Calculated properties

## antipolar orthorhombic (Pbca) HfO2 with Gd on 12.5% of the cation sites and compensating vacancies on 3.12% of the O sites, stress-free, one quasi-random Hf28Gd4O62 cell
r2SCAN+rVV10 results
mean Bader charge of Gd: 2.21 e
mean Bader charge of Hf: 2.72 e
mean Bader charge of O: -1.37 e

## tetragonal (P42/nmc) Hf0.5Zr0.5O2 with Gd on 18.8% of the cation sites and compensating vacancies on 4.69% of the O sites, stress-free, one quasi-random Hf13Zr13Gd6O61 cell
r2SCAN+rVV10 results
remark: the tetragonal cell is distorted, and is tetragonal only on average; nearer to cubic than to tetragonal
mean Bader charge of Gd: 2.22 e
mean Bader charge of Hf: 2.73 e
mean Bader charge of Zr: 2.69 e
mean Bader charge of O: -1.37 e

## Gd-doped Pbcn HfO2 (6.25 cat.% Gd) with compensating O vacancies on 1.56% of O sites, stress-free, Hf30Gd2O63 SQS supercell, one configuration
r2SCAN+rVV10 results
mean Bader charge of Gd: 2.21 e
mean Bader charge of Hf: 2.73 e
mean Bader charge of O: -1.37 e

## polar orthorhombic (Pca21) Hf0.5Zr0.5O2 with Gd on 6.25% of the cation sites and compensating vacancies on 1.56% of the O sites, clamped to the polar phase's (001) plane at +1% biaxial strain, in its own lowest orientation, one quasi-random Hf15Zr15Gd2O63 cell
r2SCAN+rVV10 results
mean Bader charge of Gd: 2.20 e
mean Bader charge of Hf: 2.73 e
mean Bader charge of Zr: 2.69 e
mean Bader charge of O: -1.36 e

## t-phase Hf0.5Zr0.5O2 (space group P42/nmc) with 6.25 cation% Gd and 6.25 cation% Ta, stress-free, Hf14Zr14Gd2Ta2O64 SQS supercell, one configuration
r2SCAN+rVV10 results
mean Bader charge of Gd: 2.23 e
mean Bader charge of Hf: 2.74 e
mean Bader charge of Zr: 2.70 e
mean Bader charge of Ta: 3.00 e
mean Bader charge of O: -1.35 e

## monoclinic (P21/c) Hf0.5Zr0.5O2 with Gd on 12.5% of the cation sites, Ce on 6.25% of the cation sites and compensating vacancies on 3.12% of the O sites, stress-free, one quasi-random Hf13Zr13Gd4Ce2O62 cell
r2SCAN+rVV10 results
mean Bader charge of Gd: 2.21 e
mean Bader charge of Hf: 2.71 e
mean Bader charge of Zr: 2.67 e
mean Bader charge of Ce: 2.38 e
mean Bader charge of O: -1.35 e

## Gd,Ge-codoped t-Hf0.5Zr0.5O2 (P42/nmc) with 12.5% Gd and 6.25% Ge on the cation sublattice and 3.12% of O sites vacant for charge compensation, stress-free, Hf13Zr13Gd4Ge2O62 SQS supercell, one configuration
r2SCAN+rVV10 results
mean Bader charge of Gd: 2.21 e
mean Bader charge of Hf: 2.73 e
mean Bader charge of Zr: 2.69 e
mean Bader charge of Ge: 2.49 e
mean Bader charge of O: -1.36 e

## Gd-Nb co-doped m-ZrO2 (P21/c), 6.25 cat% Gd and 6.25 cat% Nb, stress-free, Zr28Gd2Nb2O64 SQS supercell, one configuration
r2SCAN+rVV10 results
mean Bader charge of Gd: 2.19 e
mean Bader charge of Zr: 2.68 e
mean Bader charge of Nb: 2.87 e
mean Bader charge of O: -1.33 e

## Gd-substituted polar orthorhombic Hf0.5Zr0.5O2 with Gd on 6.25% of cation sites and 1.56% of the O sites vacant to compensate it, stress-free, Hf15Zr15Gd2O63 SQS supercell, one configuration
r2SCAN+rVV10 results
mean Bader charge of Gd: 2.20 e
mean Bader charge of Hf: 2.73 e
mean Bader charge of Zr: 2.69 e
mean Bader charge of O: -1.36 e

## polar orthorhombic (Pca21) HfO2 with Gd on 6.25% of the cation sites, Sc on 6.25% of the cation sites and compensating vacancies on 3.12% of the O sites, stress-free, one quasi-random Hf28Gd2Sc2O62 cell
r2SCAN+rVV10 results
mean Bader charge of Gd: 2.20 e
mean Bader charge of Hf: 2.72 e
mean Bader charge of Sc: 2.12 e
mean Bader charge of O: -1.37 e

## antipolar Pbca Hf0.5Zr0.5O2 co-doped with 6.25% Gd and 6.25% Sc on the cation sublattice and charge-compensated by 3.12% vacancies on the O sublattice, stress-free, Hf14Zr14Gd2Sc2O62 SQS supercell, one configuration
r2SCAN+rVV10 results
mean Bader charge of Gd: 2.21 e
mean Bader charge of Hf: 2.72 e
mean Bader charge of Zr: 2.68 e
mean Bader charge of Sc: 2.12 e
mean Bader charge of O: -1.36 e